Computed values

O in place of one N atom 4.3 Å below the TiN(100) surface / BEEF-vdW on rescaled rev-vdW-DF2 geometries (remark: the same calculation in rev-vdW-DF2 missed its lab check on pure metals; run without spin, though it may be magnetic) / substitution energy (O taken from gaseous H2O minus H2, N returned to gaseous NH3 minus 3/2 H2) -0.12 eV
rutile polymorph of TiO2, film orientation: (001), biaxial strain: +1%, SG: P42/mnm / DFT-LDA (remark: not checked against measurements) / strain energy relative to the stress-free cell 7.6 meV per formula unit / mean in-plane stress (positive if tensile) 3.8 GPa
AlN [P63mc], brittle cleavage along a (10-10) sheet of Y solutes occupying Al lattice sites, wurtzite (B4), planar density of Y: 1.62 at./nm² (1 per 4 planar primitive cells), electrically neutral cell, cut through the 1.79 Å interlayer gap, termination: Al and N on both sides, Y on the relaxed post-cleavage surface / r²SCAN / Bader charge of Y 1.98 e / shortest Y-N distance 2.089 Å / height of Y above the outermost host atom 0.47 Å
MgO, substitutional C impurity at the Mg site / r²SCAN / Bader charge of the C atom (defect charge +2) 2.31 e / Bader charge of the C atom (defect charge +1) 1.56 e / Bader charge of the C atom (defect charge 0) 1.04 e / Bader charge of the C atom (defect charge -2) -0.27 e
amorphous In-Ga-Zn oxide (In:Ga:Zn = 4:1:1), O atom (bonded to 2 In and 1 Zn; 3.87 Å from the defect) at an O vacancy (charge 0; the missing O was bonded to 2 In, 1 Ga and 1 Zn; nearest metals Ga at 1.3 Å, In at 2.0 Å, In at 2.4 Å, Zn at 2.5 Å and In at 3.5 Å) / LAK on r²SCAN geometries (remark: such values missed their lab check; a learned potential made the glass; the sign means little, as η is near 1) / quadrupole coupling C_Q of ¹⁷O 4.34 MHz
bixbyite In2O3 [Ia-3], substitutional P impurity at the O site, charge state +1, P relaxed off-center / r²SCAN / displacement of P from the lattice site 0.98 Å
gallium zinc oxide (amorphous, 1 Ga per 2 Zn), Ga atom (bonded to 4 O; 3.39 Å from the defect) at interstitial H (charge -1; as H on metal; nearest metals Zn at 1.6 Å, Zn at 1.8 Å, Zn at 2.8 Å, Zn at 3.2 Å and Ga at 3.3 Å) / HSE06 on r²SCAN geometries (remark: such values missed their lab check; a learned potential made the glass; usually not the lowest form at this charge; includes a lasting rearrangement of the glass) / quadrupole coupling C_Q of ⁷¹Ga 20.9 MHz
bare Co(0001) surface, C atom (in C6H15NSi; bonded to 3 H and C; one of 4 alike) of reacted SiH3(NiPr2) (split into C6H15NSi (on Co) and 2 × H (on Co)), areal coverage of 1.19 per square nanometer / r²SCAN on r²SCAN+rVV10 geometries (remark: other products may be lower; the hole is probably overscreened in this small cell; a charge-transfer final state, so the main line may lie higher) / Bader charge of C (with the core hole, counting its charge) -1.13 e / adsorbate's gain of Bader electrons with the core hole (which overstates the charge transfer) 0.56
gaseous Mo(C4H6F3O)4O (C4H6F3O has SMILES CC(C)([O-])C(F)(F)F), from the crystal with space group P-1, hypothetical packing copied from the W analogue / rev-vdW-DF2 / dipole moment 0.39 D / lowest harmonic wavenumber 8 cm-1 / mean Mo-O bond length 1.868 Å
RuO(CH2CHCHCH2)* → RuO* + CH2CHCHCH2* on Ru(0001) / harmonic transition-state theory on r²SCAN+rVV10//rev-vdW-DF2 (remark: the same calculation in rev-vdW-DF2 missed its lab check on barriers) / log10 of the forward rate constant in s⁻¹ (200 °C) 5.9 / log10 of the forward rate constant in s⁻¹ (300 °C) 7.2 / log10 of the forward rate constant in s⁻¹ (400 °C) 8.1 / log10 of the backward rate constant in s⁻¹ (300 °C, per site at unit coverages) 7.5
bare Pt(111), one impact of a neutral 6.8 eV Xe atom, incident at 45° from the normal, on a line that passes 1.63 Å from Pt at the top and 1.95 Å from Pt at the top, slab at 0 K, at the moment of the greatest force on the projectile / r²SCAN molecular dynamics (remark: one trajectory, not a mean) / force on the projectile 7.9 eV/Å / distance from the projectile to the nearest Pt atom 2.30 Å / depth of the projectile (below the host's highest atom, negative above it) -1.78 Å / kinetic energy of the projectile 3.49 eV
intermediate of the gas-phase reaction SiCl(CH3)3 + Si(CH3)(OSiH3)3 → Si(CH3)4 + SiCl(OSiH3)3, singlet, whose only reacting bonds are the old Si-C and the new Si-C; second reactant: a molecular model of a methyl; surface modeled: a low-k organosilicate / ωB97M-V//ωB97X-D3(BJ) (remark: not checked against measurements) / enthalpy at 298 K relative to the separated reactants 190.4 kJ/mol
gas-phase reaction TaF4Br → TaF3Br + F / a collision-limit estimate on PBE0-D3(BJ) (remark: not checked against measurements) / log10 of an upper bound on the high-pressure rate constant in s⁻¹ (200 °C) -43.1 / log10 of an upper bound on the high-pressure rate constant in s⁻¹ (300 °C) -32.5 / log10 of an upper bound on the high-pressure rate constant in s⁻¹ (400 °C) -25.0
a single Cl adatom on Ta(110) / r²SCAN+rVV10 (remark: not checked against measurements) / adsorption energy from the free atom (negative if bound) -5.113 eV
gas-phase dissociative ionization e⁻ + SiCl(NMe2) → SiCl⁺ + NMe2 + 2 e⁻ / B2GP-PLYP-D3(BJ)//ωB97X-D3(BJ) (remark: not checked against measurements) / thermochemical threshold energy at 0 K 11.33 eV
TaP [I41md], free-standing 1.74 nm thick (112) film, 16 atomic layers, unlike faces with the top one Ta-terminated / PBEsol on rescaled r²SCAN geometries (remark: this method missed its lab check on elements' work functions) / work function (mean of the top and bottom faces) 4.21 eV
an isolated pair of neutral Mg and Lu atoms, lowest electronic state found / scalar-relativistic r²SCAN / highest occupied orbital energy (0.6 Å apart) -3.06 eV / highest occupied orbital energy (0.7 Å apart) -3.13 eV / highest occupied orbital energy (0.8 Å apart) -3.56 eV / highest occupied orbital energy (0.9 Å apart) -3.39 eV / highest occupied orbital energy (1 Å apart) -3.16 eV / highest occupied orbital energy (1.1 Å apart) -3.22 eV
splitting of a free SeOCl2 molecule into neutral SeCl2 and O fragments / CCSD(T)//ωB97X-D3(BJ) (remark: not checked against measurements) / bond dissociation energy at 0 K 3.69 eV
amorphous SiO2 slab bearing 4.1 OH per square nanometer of surface, band of the bend of OH bonded to Si (mixed with the Si-O stretch of OH bonded to Si; motion of the slab's own bonds; the higher in wavenumber of 2 such; one mode per cell) at the reacting site before the step O-H* + SiH2I2 → O-SiH2I* + HI, simulation cell of 1.5 nm² / GGA-PBEsol (remark: such values missed their lab check in r2SCAN+rVV10; one small patch, and a learned potential made the glass; less sure, as it couples to atoms that were held) / harmonic wavenumber 852 cm-1
clean ruthenium (0001) versus OH-terminated amorphous SiO2 (4.1 OH/nm²), initial uptake of tricarbonyl(trimethylenemethane)ruthenium after the inhibitor aniline (100 Pa; a full layer wherever it stays), precursor supplied at 10 Pa / transition-state theory on rev-vdW-DF2//r²SCAN+rVV10 (no better than guessing on published processes) (remark: this method missed its lab check on sticking probabilities; first steps on ideal surfaces, not a film's selectivity; one patch of a glass that a learned potential made; the reference surface relaxed to a lower form; the slab has a lower form; this approach missed its lab check on selectivity; uptake on Ru(0001) may be too high) / log10 of the uptake rate on Ru(0001) over that on SiO2 (150 °C) 8.7
O interstitial in an amorphous In-Zn mixed oxide (In:Zn = 1:2 by moles of metal), at a site where it rests at charge 0 as a peroxide ion, with O bonded to Zn at 1.99 Å, In at 2.13 Å, Zn at 2.45 Å, and O bonded to Zn at 2.08 Å, In at 2.30 Å, In at 2.31 Å, Fermi level at the conduction band minimum, against ½O2 / HSE06 (relaxed in HSE06) (remark: a learned potential made the glass; not checked against measurements, and a related check on crystals missed; one site in one model) / formation energy (charge 0) 0.81 eV
the reaction MoO2(acac)2(g) + 4 NH3(g) → Mo(s) + 4 HCN(g) + 6 CO(g) + 11 H2(g), acac: acetylacetonate / ωB97M(2) with measured sublimation enthalpies (remark: the same calculation in ωB97M-V missed its lab check) / reaction enthalpy at 298 K 13.83 eV
gaseous CrO2(OEt)2 / PBE0-D3(BJ) / shortest Cr-O distance (centre to ligand) 1.553 Å / longest Cr-O distance (centre to ligand) 1.728 Å / intrinsic atomic orbital charge on the central Cr 1.50 e / Bader charge on the central Cr 2.19 e
HfO2 [P42/nmc], Cr on Hf's site, in the growth that favours it most, with chemical potentials relative to the elements of -4.49 eV for Cr and -9.07 eV for Hf / r²SCAN with HSE06 band edges (remark: not checked against measurements) / formation energy with Fermi level in mid gap 0.65 eV
wurtzite GaN co-doped with Mg (12.5% of cation sites) and Si (12.5% of cation sites), zero pressure, one Ga36Mg6Si6N48 SQS / DFT-LDA (remark: not checked against measurements) / longitudinal sound speed along c at open circuit 8.30 km/s
fluorinated monoclinic HfO2(-111), with 18.3 F per nm², reaction Hf(HCOO)3* + F* → Hf vacancy + HfF(HCOO)3(g) at a top Hf atom (originally bonded to already come out onto the surface, 6.3 Å from its site, and has 6 F), in a rebuilt form of the surface, 1.31 nm² cell / ωB97M-V//r²SCAN+rVV10 (remark: not checked against measurements; the surface has many rebuilt forms, and lower ones may exist; the surface is metastable, as it has a lower form) / desorption energy of the etch product 4.26 eV
F2 adsorbed on the clean NiSi(010) surface, indexed in the Pnma setting with b shortest, coverage 0.89 per nm², reacted: split into 2 × F (on Si), 1 F-F bond opened / r²SCAN+rVV10 (remark: the thin slab distorts; the surface is metastable, as it has a lower form) / nonlocal dispersion term of the adsorption energy -0.10 eV
gaseous Bi(NH2)3⁻, doublet, anion of: triamidobismuth / ωB97X-D3(BJ) (remark: the ion is at best metastable) / Hirshfeld charge on the Bi atom 0.10 e / least positive Hirshfeld charge on one amido ligand -0.41 e / most positive Hirshfeld charge on one amido ligand -0.28 e / Hirshfeld spin population on the Bi atom 0.68 / lowest Hirshfeld spin population on one amido ligand 0.06 / highest Hirshfeld spin population on one amido ligand 0.13
gaseous N,N'-di-tert-butylacetamidine (HtBu-amd), C atom (bonded to 3 H and C; C-C 1.53 Å; the 2nd highest in binding energy of 3 such; one of 3 alike), molecule in vacuo / HSE06 ΔSCF on r²SCAN+rVV10 geometries / core-level C 1s binding energy (from the vacuum level, calibrated to one measured line) 289.93 eV / core-level C 1s binding-energy shift (relative to C bonded to 4 H in gaseous CH4) -0.91 eV
GeSi3 [P-4m2], substitutional Na impurity at the Ge site, alloy with ordered site occupancies / HSE / distance from the Na atom to its nearest neighbour, Si (charge +1) 2.70 Å / displacement of the Na atom from the lattice site (charge +1) 0.77 Å / distance from the Na atom to its nearest neighbour, Si (charge 0) 2.76 Å / displacement of the Na atom from the lattice site (charge 0) 1.01 Å / distance from the Na atom to its nearest neighbour, Si (charge -1) 2.73 Å / displacement of the Na atom from the lattice site (charge -1) 1.01 Å
aqueous conversion of [Ti(HPO4)(OH)3(H2O)2]⁻ (distorted octahedral, singlet, ligand bound by 1 phosphoryl O, protonated at phosphoryl O) to [Ti(HPO4)(OH)3(H2O)]⁻ (octahedral, singlet, ligand bound by 2 phosphoryl O, protonated at phosphoryl O), balanced by liquid water; ligand, in any protonation state: phosphate / r²SCAN-D4/SMD//B3LYP-D4 with no outer waters (remark: not checked against measurements) / standard Gibbs energy change at 25 °C -3.7 kJ/mol
gaseous FeBr(CO), name: bromo(carbonyl)iron / ωB97M-V//ωB97X-D3(BJ) (remark: not checked against measurements) / vertical ionization energy 8.70 eV / adiabatic ionization energy 8.02 eV